DFT results

FeCo5Pt4 (space group #38)
functional: BEEF-vdW
density of states within about 0.4 eV of the Fermi energy: 1.093 states/eV per atom
spin polarization near the Fermi level: -58.39 %
largest atomic spin magnetic moment: 2.699 Bohr magnetons

VWGeSi3 (space group #38), (010) surface, 6.8-Å-thick slab
functional: r2SCAN
remark: doubtful: the cells may be in different spin or electronic states, so their differences needn't come from the stated change
density of states within about 0.2 eV of the Fermi energy: 0.409 states/eV per atom

Co6Al5Ge (space group Cmmm), Cu substituting for Co (14-fold site), 16.7% Cu
functional: HISS
density of states within about 0.4 eV of the Fermi energy: 0.198 states/eV per atom
spin polarization near the Fermi level: -9.93 %
total magnetization of the cell: 4.879 Bohr magnetons
largest atomic spin magnetic moment: 1.326 Bohr magnetons

ordered Sn1.5Si1.5N4 (space group #9)
functional: PBEsol
remark: doubtful
hole effective mass m_h* harmonically averaged over directions: 1.463 mₑ